DFT results

| crystal | system | theory | remark | result |
|---|---|---|---|---|
| reduced-density amorphous InGaZnO₄ (ρ = 4.75 g cm⁻³) | O atom (bonded to 1 In, 1 Ga and 1 Zn at 1.85 to 2.04 Å), non-defective cell, melt-quench realization 4 | r2SCAN meta-GGA | such values missed their lab check; a learned potential made the glass | ¹⁷O C_Q 3.20 MHz; asymmetry parameter of the nuclear quadrupole interaction 0.60 |
| amorphous In-Ga oxide (In:Ga = 1:1) | O atom (bonded to 1 In and 2 Ga; 3.59 Å from the defect) at interstitial H (charge -1; as a hydroxyl; nearest metals Ga at 2.4 Å, In at 2.6 Å, Ga at 2.9 Å, Ga at 3.0 Å and Ga at 3.1 Å) | HSE06 on r²SCAN geometries | such values missed their lab check; a learned potential made the glass; metals trap two of the electrons, and in HSE06 such forms are almost never as stable as charge +1; includes a lasting rearrangement of the glass | ¹⁷O C_Q 3.89 MHz |
| a-In-Zn-O (cation ratio In:Zn = 1:2) | O atom (bonded to 2 In and 2 Zn at 2.00 to 2.33 Å), non-defective cell, melt-quench realization 1 | HSE06 on r²SCAN geometries | such values missed their lab check; a learned potential made the glass | ¹⁷O C_Q 2.52 MHz |
| amorphous In-Ga-Zn-O (In:Ga:Zn = 1:2:1) | O atom (bonded to 2 Ga and 1 Zn; 2.54 Å from the defect) at an O vacancy holding one H (charge +1; as H on metal; the missing O was bonded to 3 Ga; nearest metals Ga at 1.9 Å, Ga at 2.3 Å, Ga at 2.3 Å, Zn at 2.5 Å and Ga at 3.4 Å) | LAK on r²SCAN geometries | such values missed their lab check; a learned potential made the glass | ¹⁷O C_Q 4.98 MHz |
| amorphous Ga2O3 | O atom (bonded to 3 Ga at 1.84 to 1.92 Å) (the 3rd highest in coupling of 3 such), defect-free, quenched sample 4 | r2SCAN meta-GGA | such values missed their lab check; a learned potential made the glass | ¹⁷O C_Q 3.76 MHz; asymmetry parameter of the nuclear quadrupole interaction 0.18 |
| amorphous In-Ga-Zn oxide (In:Ga:Zn = 4:2:3) | O atom (bonded to 3 In and 1 Ga; 3.65 Å from the defect) at an O vacancy holding two H (charge +2; as one H on metal and a hydroxyl; the missing O was bonded to 3 In; nearest metals In at 2.1 Å, In at 2.5 Å, Zn at 2.8 Å, In at 2.9 Å and Zn at 3.4 Å) | LAK on r²SCAN geometries | such values missed their lab check; a learned potential made the glass | ¹⁷O C_Q 1.25 MHz |
| amorphous In-Ga-Zn-O (In:Ga:Zn = 2:2:1) | O atom (bonded to 2 Ga and 1 Zn at 1.78 to 1.98 Å), non-defective cell, melt-quench realization 5 | LAK on r²SCAN geometries | such values missed their lab check; a learned potential made the glass | ¹⁷O C_Q -3.99 MHz |
| amorphous In-Ga-Zn oxide (In:Ga:Zn = 10:1:1) | O atom (bonded to 3 In at 2.01 to 2.10 Å), defect-free, quenched sample 2 | r²SCAN with semicore states | such values missed their lab check; a learned potential made the glass | ¹⁷O C_Q 5.14 MHz |
| a-In-Ga-O (cation ratio In:Ga = 1:2) | O atom (bonded to 2 In and 2 Ga; 3.08 Å from the defect) at an O vacancy holding one H (charge +1; as H on metal; the missing O was bonded to 2 In and 1 Ga; nearest metals Ga at 1.9 Å, In at 2.2 Å, In at 2.4 Å, Ga at 3.0 Å and Ga at 3.4 Å) | HSE06 on r²SCAN geometries | such values missed their lab check; a learned potential made the glass | ¹⁷O C_Q -2.29 MHz |
| amorphous In-Ga-Zn-O (In:Ga:Zn = 1:4:1) | O atom (bonded to 3 Ga; 3.04 Å from the defect) at an O vacancy (charge 0; the missing O was bonded to 1 In and 1 Ga; nearest metals Ga at 1.6 Å, In at 1.7 Å, Ga at 2.8 Å, Zn at 3.0 Å and Ga at 3.7 Å) | HSE06 on r²SCAN geometries | such values missed their lab check; a learned potential made the glass | ¹⁷O C_Q -3.90 MHz |
| amorphous In-Ga-Zn-O (In:Ga:Zn = 3:1:1) | O atom (bonded to 1 In and 2 Ga; 2.70 Å from the defect) at an O vacancy holding one H (charge -1; as H on metal; the missing O was bonded to 2 In and 1 Zn; nearest metals Ga at 1.1 Å, Zn at 1.8 Å, Zn at 2.0 Å, In at 3.3 Å and Zn at 3.4 Å) | HSE06 on r²SCAN geometries | such values missed their lab check; a learned potential made the glass; it may ionize in a larger cell; metals trap two of the electrons, and in HSE06 such forms are almost never as stable as charge +1 | ¹⁷O C_Q 6.12 MHz |
| amorphous In-Ga-Zn oxide (In:Ga:Zn = 2:1:3) | O atom (bonded to 2 In and 1 Ga at 1.82 to 2.17 Å), defect-free, quenched sample 2 | r2SCAN meta-GGA | such values missed their lab check; a learned potential made the glass | ¹⁷O C_Q 4.69 MHz; asymmetry parameter of the nuclear quadrupole interaction 0.71 |
| amorphous In-Ga-Zn oxide (In:Ga:Zn = 2:3:1) | O atom (bonded to 3 In at 2.05 to 2.21 Å), defect-free, quenched sample 1 | r²SCAN with semicore states | such values missed their lab check; a learned potential made the glass | ¹⁷O C_Q 5.44 MHz |
| amorphous In-Ga-Zn oxide (In:Ga:Zn = 3:1:2) | O atom (bonded to 2 In, 1 Ga and 1 Zn at 1.87 to 2.45 Å), defect-free, quenched sample 7 | HSE06 on r²SCAN geometries | such values missed their lab check; a learned potential made the glass | ¹⁷O C_Q -3.04 MHz |
| a-In-Ga-O (cation ratio In:Ga = 2:1) | O atom (bonded to 2 In and 1 Ga at 1.86 to 2.13 Å) (the lower in coupling of 2 such), non-defective cell, melt-quench realization 1 | r2SCAN meta-GGA | such values missed their lab check; a learned potential made the glass | ¹⁷O C_Q 4.57 MHz; asymmetry parameter of the nuclear quadrupole interaction 0.40 |
| amorphous In-Ga-Zn-O (In:Ga:Zn = 4:1:1) | O atom (bonded to 3 In; 3.24 Å from the defect) at an O vacancy (charge +2; the missing O was bonded to 3 In and 1 Ga; nearest metals In at 2.2 Å, In at 2.3 Å, In at 2.4 Å, Ga at 2.4 Å and In at 3.1 Å) | HSE06 on r²SCAN geometries | such values missed their lab check; a learned potential made the glass | ¹⁷O C_Q 5.70 MHz |
| amorphous In₂O₃ | O atom (bonded to 4 In; 3.15 Å from the defect) at an O vacancy holding two H (charge 0; as two H on metals; the missing O was bonded to 4 In; nearest metals In at 2.0 Å, In at 2.1 Å, In at 2.9 Å, In at 3.2 Å and In at 3.6 Å) | LAK on r²SCAN geometries | such values missed their lab check; a learned potential made the glass; the structure isn't a minimum in HSE06 | ¹⁷O C_Q -1.38 MHz |
| amorphous In-Ga-Zn-O (In:Ga:Zn = 1:3:2) | O atom (bonded to 2 Ga and 1 Zn; 3.51 Å from the defect) at interstitial H (charge +1; as a hydroxyl; nearest metals Ga at 2.4 Å, Zn at 2.5 Å, Ga at 2.9 Å, In at 3.0 Å and In at 3.0 Å) | LAK on r²SCAN geometries | such values missed their lab check; a learned potential made the glass | ¹⁷O C_Q 5.00 MHz |
| a-Ga-Zn-O (cation ratio Ga:Zn = 1:2) | O atom (bonded to 4 Zn; 3.59 Å from the defect) at an O vacancy holding two H (charge +2; as one H on metal and a hydroxyl; the missing O was bonded to 1 Ga and 3 Zn; nearest metals Ga at 1.9 Å, Zn at 1.9 Å, Zn at 2.1 Å, Zn at 2.8 Å and Zn at 3.3 Å) | r2SCAN meta-GGA | such values missed their lab check; a learned potential made the glass | ¹⁷O C_Q 1.79 MHz; asymmetry parameter of the nuclear quadrupole interaction 0.72 |
| amorphous In-Ga-Zn-O (In:Ga:Zn = 2:1:1) | O atom (bonded to 3 In and 1 Zn; 3.79 Å from the defect) at interstitial H (charge +1; as a hydroxyl; nearest metals In at 2.6 Å, In at 2.8 Å, In at 2.8 Å, In at 3.0 Å and Ga at 3.1 Å) | LAK on r²SCAN geometries | such values missed their lab check; a learned potential made the glass | ¹⁷O C_Q 1.56 MHz |
| a-Ga-Zn-O (cation ratio Ga:Zn = 1:5) | O atom (bonded to 1 Ga and 3 Zn; 2.94 Å from the defect) at interstitial H (charge -1; as H on metal; nearest metals Zn at 1.7 Å, Zn at 1.8 Å, Zn at 2.6 Å, Zn at 3.3 Å and Zn at 3.3 Å) | LAK on r²SCAN geometries | such values missed their lab check; a learned potential made the glass; usually not the lowest form at this charge | ¹⁷O C_Q -3.04 MHz |
| amorphous In-Ga-Zn oxide (In:Ga:Zn = 5:1:6) | O atom (bonded to 4 In; 3.97 Å from the defect) at interstitial H (charge -1; as a hydroxyl; nearest metals Zn at 2.4 Å, In at 2.6 Å, In at 2.8 Å, In at 2.9 Å and In at 3.1 Å) | HSE06 on r²SCAN geometries | such values missed their lab check; a learned potential made the glass; metals trap two of the electrons, and in HSE06 such forms are almost never as stable as charge +1; includes a lasting rearrangement of the glass | ¹⁷O C_Q 2.13 MHz |
| amorphous In-Zn oxide (In:Zn = 1:3) | O atom (bonded to 1 In and 3 Zn; 2.57 Å from the defect) at interstitial H (charge -1; as H on metal; nearest metals Zn at 1.7 Å, Zn at 1.7 Å, Zn at 2.5 Å, Zn at 2.7 Å and Zn at 2.8 Å) | r2SCAN meta-GGA | such values missed their lab check; a learned potential made the glass; usually not the lowest form at this charge | ¹⁷O C_Q -2.00 MHz; asymmetry parameter of the nuclear quadrupole interaction 0.18 |
| amorphous In-Ga-Zn-O (In:Ga:Zn = 5:1:3) | O atom (bonded to 2 In and 2 Zn; 3.29 Å from the defect) at an O vacancy (charge 0; the missing O was bonded to 1 Ga and 2 Zn; nearest metals Ga at 1.6 Å, Zn at 1.7 Å, Zn at 1.8 Å, In at 3.0 Å and Ga at 3.4 Å) | r2SCAN meta-GGA | such values missed their lab check; a learned potential made the glass | ¹⁷O C_Q -1.60 MHz; asymmetry parameter of the nuclear quadrupole interaction 0.63 |